{"formula": "Im-3m Mo (111) on top of P63/mcm Ti5Si3 (0001)", "xc": "r2SCAN+rVV10", "ideal work of separation [J m⁻²]": 5.22, "shortest distance across the interface [Å]": 2.52, "V_CPD [eV]": 1.10}
{"formula": "Pb (111) bonded to C-ended ζ-Fe2N-type W2C (110)", "xc": "r2SCAN+rVV10", "ideal work of separation [J m⁻²]": 1.48, "interfacial work of adhesion (bounded above by 2γ of the metal) [J m⁻²]": 0.93, "Young contact angle θY [deg]": 0, "vertical distance across the interface [Å]": 2.28}
{"formula": "Imm2 Cu2SnTe3(121) on C2/c Ta2O5(100)", "xc": "r2SCAN+rVV10", "remark": "this method failed a lab check: work of separation", "ideal work of separation [J m⁻²]": 0.43}
{"formula": "Pm-3m BaMoO3 (111) on top of P-3m1 PtSe2 (0001)", "xc": "r2SCAN+rVV10", "ideal work of separation [J m⁻²]": 1.68, "shortest distance across the interface [Å]": 2.34, "V_CPD [eV]": -0.95}